Simulation summary

crystal; method; remark; activation energy in the easiest direction minus the bulk's [eV]; activation energy in the easiest direction minus the bulk's, plus the segregation energy [eV]
Zn diffusion along the Σ17 (410)[001] symmetric tilt grain boundary in fcc Cu; DFT (r2SCAN); "this method missed its lab check; may depend on the cell's width"; -1.25; -1.44